{"compound": "sinoite (Si2N2O)", "system": "defect pair of C incorporated on the N sublattice and an O vacancy (CN–VO), charge 0, C1 symmetry, atom: the defect's C, with 3 Si as neighbours", "method": "r²SCAN", "maximum eigenvalue of the atom's 3×3 on-site Hessian block (all other atoms frozen) [eV/Å²]": 34.0, "middle eigenvalue of the on-site force-constant matrix with all other atoms held fixed [eV/Å²]": 33.2, "minimum principal value of the onsite force-constant tensor Φii (all other atoms clamped) [eV/Å²]": 7.72}
{"compound": "Al2Y", "space_group": "Fd-3m", "system": "Al on the Y site (AlY)", "method": "RPBE + dilute-defect thermodynamics with r2SCAN vibrations", "remark": "not checked against measurements", "log10 of the equilibrium defect site fraction (per lattice site) at 400 °C, on-stoichiometry": -10.7, "log10 ceq (per lattice site) at 400 °C, Al-rich by 0.2 at.%": -2.7, "log10 ceq (per lattice site) at 400 °C, Y-rich by 0.2 at.%": -19.1}
{"compound": "wet-chemical scission of the organosilicate low-k model compound Si(OSiH3)2(CH3)–OSiH3 at its Si–O bond by HF2⁻ plus NH4⁺ in aqueous medium", "system": "with 3 extra water molecules treated explicitly, 1 mol L⁻¹ preassembled etchant, via an associative pathway", "method": "LC-ωPBE-D3(BJ)/SMD//B3LYP-D4", "remark": "this method missed its lab check; the change with temperature is unreliable", "lg(k/s⁻¹) per bond from Eyring theory at 80 °C and c(preassociated etchant) = 1 mol/L": 1.1}
{"compound": "InGaZnO4 in the amorphous state", "system": "In atom (neighbours O at 2.11, 2.12 and 2.19 Å; H at 1.98 Å; nearest metal Zn at 2.99 Å; 1.94 Å from the defect) with the most spin in its sphere at an O vacancy holding one H (charge 0; as H on metal; the missing O was bonded to 2 In and 1 Zn; nearest metals In at 1.9 Å, In at 2.2 Å, Zn at 2.4 Å, Ga at 3.4 Å and Ga at 3.6 Å)", "method": "HSE06 on r2SCAN geometries", "remark": "a learned potential made the glass; it may ionize in a larger cell; this form is never the stable one in HSE06", "spin-up minus spin-down s-electron count in the atomic PAW sphere [electrons]": 0.189, "atomic p spin population (PAW sphere) [electrons]": 0.056, "spin-up minus spin-down d occupation in the atom's PAW sphere [electrons]": 0.004}
{"compound": "reaction OsO4(g) + e⁻ → OsO3⁻(g) + O(g)", "method": "CCSD(T)//ωB97X-D3(BJ)", "remark": "not checked against measurements; a large triples correction", "minimum energy thermochemically required for the reaction at 0 K [eV]": 2.12}
{"compound": "amorphous Al2O3 surface with an OH density of 7.2 nm⁻²", "system": "GaCl3 adsorbed, in-plane cell area 1.11 nm²", "method": "r2SCAN+rVV10", "remark": "includes a surface proton's move; one patch of a glass that a learned potential made; the slab has a lower form", "change in the cell's dipole moment on adsorption (positive if its positive end points outward) [e Å]": -0.55, "zero-point correction to the adsorption energy, ΔE_ZPE [eV]": 0.08, "harmonic-limit adsorption entropy at 250 °C, 1 bar [J/(mol K)]": -176}
{"compound": "OH-terminated amorphous SiO2 (4.1 OH nm⁻²)", "system": "C atom (in C3H6O; bonded to O and 2 C, and to O of the surface) of reacted acetone (inserted into a surface Si-O bond), at a coverage of 0.69/nm²", "method": "r2SCAN+rVV10", "remark": "one small patch, and a learned potential made the glass; the surface is metastable, as it has a lower form; other products may be lower", "carbon–oxygen bond length [angstrom]": 1.44, "C-C bond length (min) [angstrom]": 1.51, "max. C-C bond distance [angstrom]": 1.52, "r(C_ads–O_surf) [angstrom]": 1.42, "vertical distance above the highest heavy atom of the adsorbate-free surface [angstrom]": -0.9}
{"compound": "gaseous TaCl4⁺", "system": "singlet, cation of: tantalum tetrachloride", "method": "ωB97X-D3(BJ)", "Ta–Cl distance (center to ligand) [angstrom]": 2.203, "smallest ∠(Cl–Ta–Cl) [°]": 109, "maximum Cl–Ta–Cl valence angle [°]": 110}
{"compound": "additional N atom in a-WSi2", "system": "averaged over structural models, ZPE neglected", "method": "RPBE on rescaled r2SCAN geometries", "remark": "not checked against measurements; a learned potential made the glass", "lowest site solution energy per atom referenced to gaseous N2 [eV]": -0.31}
{"compound": "amorphous fluorinated silicon oxide (SiOF) with 7 at.% fluorine (simulation cell Si36F8O68)", "system": "one Ar atom, diffusion bottleneck of a single cell, in an Si7O7 ring, centered 2.01 Å from the closest atom of the guest-free glass, closest contact d(Ar–O) = 2.72 Å", "method": "rev-vdW-DF2 on r2SCAN+rVV10 geometries", "remark": "not checked against measurements; the glass is a bond-switching model", "bottleneck energy of the easiest permeation path through the glass, relative to the permeant in vacuum [eV]": 0.85, "overall diffusion barrier along the optimal minimum-energy path (MEP) through the glass, referenced to the lowest-energy site [eV]": 1.11}
{"compound": "amorphous indium gallium zinc oxide with an atomic ratio of In:Ga:Zn = 4:2:3", "system": "In atom (bonded to 5 O; to 6 O without the defect; 2.18 Å from the defect) at an O vacancy holding one H (charge -1; as H on metal; the missing O was bonded to 3 In and 1 Zn; nearest metals In at 1.9 Å, In at 2.2 Å, In at 2.2 Å, In at 2.4 Å and Zn at 2.9 Å)", "method": "r²SCAN", "remark": "such values missed their lab check, which had only other elements; a learned potential made the glass; it may ionize in a larger cell; metals trap two of the electrons, and in HSE06 such forms are almost never as stable as charge +1", "indium-115 quadrupolar coupling C_Q [MHz]": 193, "asymmetry parameter η of the electric field gradient tensor": 0.60}
{"compound": "gaseous Ni(CO)2(OH2)", "system": "name: aquadicarbonylnickel", "method": "ωB97M-V//ωB97X-D3(BJ)", "C 2p character of the excess-electron orbital in the fragmented anion [%]": 61, "O 2p character of the excess-electron orbital in the fragmented anion [%]": 24, "excess-electron orbital weight outside the occupied shells of the isolated atoms (dissociated anion) [%]": 11, "spatial extent (rms radius) of the excess-electron orbital in the fragmented anion [angstrom]": 2.4}
{"compound": "amorphous HfO2 surface with an OH density of 6.7 nm⁻²", "system": "reaction O-H* + HfCp(NMe2)3 → O-Hf(C5H5)(NMe2)2* + HNMe2 (HfCp(NMe2)3 = (cyclopentadienyl)tris(dimethylamido)hafnium) at a full inhibitor layer of 2,2,6,6-tetramethyl-3,5-heptanedione (enol) (bound by Hthd + OH* → C11H19O2* + H2O; 1.7 per nm²), less one molecule per cell,, at a gas pressure of 10 Pa, in a 1.19 nm² simulation cell", "method": "transition-state theory on r2SCAN+rVV10", "remark": "not checked against measurements; one patch of a glass that a learned potential made; with estimated vibrations", "log10 of the net turnover frequency in s⁻¹ at 150 °C, neglecting competing reactions": 4.1, "log10 of the net turnover frequency in s⁻¹ at 250 °C, neglecting competing reactions": 3.5, "log10 of the net turnover frequency in s⁻¹ at 350 °C, neglecting competing reactions": 2.4}
{"compound": "GaAs", "space_group": "F-43m", "system": "(111) coherent twin boundary, rotation twin, electron density of 2×10²⁰ /cm³ in the conduction band", "method": "r²SCAN", "expansion normal to the fault plane [angstrom]": 0.011}
{"compound": "the gas-phase reaction GaMe(NH2)2 → GaMe(NH2) + NH2", "method": "a collision-limit estimate on PBE0-D3(BJ)", "remark": "not checked against measurements; a structure keeps a stray imaginary mode", "log10 of the upper limit to the high-pressure-limit rate constant (s⁻¹) at 200 °C": -22.6, "log10 of the upper limit to the high-pressure-limit rate constant (s⁻¹) at 300 °C": -15.6, "log10 of the upper limit to the high-pressure-limit rate constant (s⁻¹) at 400 °C": -10.6}
{"compound": "CoSi2", "space_group": "Fm-3m", "system": "Ti migration by the vacancy mechanism, on Co's site, paired with a vacancy of Co", "method": "optB86b-vdW on r2SCAN geometries", "remark": "not checked against measurements; an upper bound; activation energies built on it missed their lab check", "barrier to long-range 3D migration [eV]": 2.43, "highest saddle-point energy for solute jumps, relative to the most stable solute–vacancy pair [eV]": 1.73}
{"compound": "RhTe2", "space_group": "Pa-3", "system": "r2SCAN-optimized geometry", "method": "LAK + Boltzmann transport with a constant mean free path", "remark": "not checked against measurements", "Δρ⊥/ρ0 (orbital, averaged over three axes, Bλ = 100 T·nm) [%]": 1.3, "Δρ⊥/ρ0 (orbital, averaged over three axes, Bλ = 1000 T·nm) [%]": 39, "longitudinal orbital MR ratio [ρ(B) − ρ(0)]/ρ(0) at Bℓ = 100 T nm, three-axis mean [%]": 0.78, "longitudinal orbital MR ratio [ρ(B) − ρ(0)]/ρ(0) at Bℓ = 1000 T nm, three-axis mean [%]": 25}
{"compound": "second transition state in the aqueous cleavage of the Si-F bond of Si(SiH3)3-F (a cluster model of silicon after a halogen's etch) by OH⁻", "system": "4 further explicit waters, etchant at 1 mol/L, associative path; at this point: Si-F breaks", "method": "B3LYP-D4/C-PCM", "Si–F(leaving group) distance [angstrom]": 2.280, "imaginary frequency (absolute value) [cm-1]": 70}
{"compound": "a-InGaZnO (In:Ga:Zn = 1:1:4) with one O atom replaced by N", "system": "O site, pre-defect bonds 1.84/1.88 Å to Ga and 2.02/2.25 Å to Zn, EF = EC, vs. ½N2 and ½O2", "method": "DD-PBE0", "remark": "a learned potential made the glass; not checked against measurements, and a related check on crystals missed; one site in one model; includes a lasting rearrangement of the glass", "formation energy at charge -1 [eV]": 3.27}
{"compound": "surface step MoO2(CH3)Cl* + H* → MoO2Cl* + CH4* on the (110) face of molybdenum", "method": "optB88-vdW//rev-vdW-DF2", "remark": "the same calculation in rev-vdW-DF2 missed its lab check; the saddle is only one stage's, and another may be higher; DFT didn't follow the whole path", "energy barrier measured from the isolated adsorbed reactants [eV]": 0.92}
{"compound": "pair of neutral Kr and Hf atoms in vacuum", "system": "lowest electronic state found, relative to the separated-atom limit", "method": "scalar-relativistic ωB97M-V", "remark": "not checked against measurements; lacks spin-orbit coupling, which matters here", "interaction potential at an internuclear distance of 3 Å [eV]": 0.227, "interaction potential at an internuclear distance of 3.25 Å [eV]": 0.126, "interaction potential at an internuclear distance of 3.5 Å [eV]": 0.058}
{"compound": "CH3* adlayer on hexagonal MoSi2(10-11) (Si termination)", "system": "slab cell with a surface area of 1.07 nm²", "method": "rev-vdW-DF2", "remark": "the surface itself rearranges", "work function of the adsorbate-covered surface at 8.4 per nm² [eV]": 3.87, "average Bader charge per adsorbate at a coverage of 8.4 nm⁻² [e]": -0.65, "work function of the adsorbate-covered surface at 9.4 per nm² [eV]": 3.79, "average Bader charge per adsorbate at a coverage of 9.4 nm⁻² [e]": -0.65, "work function of the adsorbate-covered surface at 11.2 per nm² [eV]": 3.68, "average Bader charge per adsorbate at a coverage of 11.2 nm⁻² [e]": -0.67}
{"compound": "dissociation of adsorbed SiH2 into SiH* and H* on Si-terminated NiSi2(111)", "method": "r2SCAN+rVV10//rev-vdW-DF2", "remark": "the same calculation in rev-vdW-DF2 missed its lab check", "activation energy from the adsorbed reactant [eV]": 0.42}
{"compound": "Sc-O bond breaking by OH⁻(aq) in Sc2O3 modeled as a Sc(OH)2(H2O)-OSc(OH)2(H2O) cluster", "system": "3 extra explicit H2O, [etchant] = 1 M, hydrolysis pathway", "method": "LC-ωPBE-D3(BJ)/SMD//B3LYP-D4", "remark": "this method missed its lab check; the metal has fewer neighbors than in many solids, so may react far more easily than its film; the metal may hold too few waters; ωB97M-V's barriers on metals are below measured ones; forms with a further bridge, which can be much lower, were left out", "ΔG‡(25 °C, largest rise from reactants or any earlier minimum) [kJ/mol]": 52.1, "common logarithm of the transition-state theory (TST) rate per bond per second in 1 molar etchant at 25 °C": 3.7}